Task: estimate the r2SCAN result for NaCo2In9 [P6/mmm].
Answer: ΔH_f -0.1 eV per atom

Task: estimate the r²SCAN+D4 result for rhombohedral CdAlCl₄ [R-3].
Answer: total magnetic moment per atom 0.0 μB/atom

Q: What does LDA give for triclinic SrPb₂(PF₆)F₅ [P1]?
A: The cell volume per atom is 14 Å³ per atom.

Q: What does PBE give for orthorhombic Pb₃O₂(TeO₃) [Cmc2₁]?
A: The computed direct band gap is 2.50 eV.